We ran RPBE on rescaled r²SCAN geometries on the Al_Cu–Cl_Cu defect pair in Cu [Fm-3m] (d = 5.10 Å vs 5.05 Å on the ideal lattice, 1 host neighbor in common, 108-site cell) (remark: the same calculation in r2SCAN missed its lab check on indium's pairs in Cu and Ag) and found that its binding energy (positive if they attract) is 0.021 eV.